Formula & Symmetry & Case & Method & Remark & Result \\
\hline
cubic Co2MnTi & Fm-3m, #225 & neutral missing Ti atom (V_Ti), relative to the pure elements, supercell of 32 atoms & DFT-LDA & - & E_f 3.20 eV \\
AuAg3 & P63/mmc & (0001) surface, 9.6 Å film & PW91 & doubtful: it includes the strain energy of another functional's geometry & specific surface energy 0.85 J m⁻² \\
trigonal C4Si3W & P3m1, #156 & - & DFT (PBE) & - & formation energy from the elements -0.03 eV/atom \\
orthorhombic HfO3Se5Ta3 & Pmm2, #25 & - & DFT-LDA & doubtful: it includes the strain energy of another functional's geometry & mixing enthalpy with respect to Pmmm HfTa3O8 and Pmmm HfTa3Se8 94.72 meV atom⁻¹ \\
orthorhombic PtSiTi & Pnma, #62 & neutral Ti-on-Pt antisite (Ti_Pt), relative to the pure elements, supercell of 24 atoms & PW91 & doubtful: it includes the strain energy of another functional's geometry & E_f 1.32 eV \\
hexagonal Mo3S6Se2W & P-6m2, #187 & neutral missing Mo atom (V_Mo) (site 2 of 2), relative to the pure elements, supercell of 36 atoms & PET-OMat-S+D3(BJ) (machine-learned potential) & - & E_f 6.36 eV \\
Zr3CP & R3c & - & optB88-vdW & - & atomic volume 18.0 Å³ per atom \\
BeGeAs2 & R3m & (11-20) surface, 3.8 Å film & RPBE & - & specific surface energy 0.50 J m⁻² \\
CoCu2Ti & P4mm & (110) surface, 4.3 Å film & DFT (PBEsol) & - & specific surface energy 1.80 J m⁻² \\
SnGe2S5O & P1 & - & MACE-MPA-0+D3(BJ) (machine-learned potential) & - & compression modulus 30 GPa \\
rhombohedral La4O12SiZr2 & R-3, #148 & - & DFT (PBEsol) & doubtful & hole effective mass (harmonic mean over directions) 1.194 m₀ \\
cubic potassium hydride (110) surface & Fm-3m, #225 & film thickness 15.9 Å & HSE06 hybrid DFT & - & ionisation energy 4.12 eV \\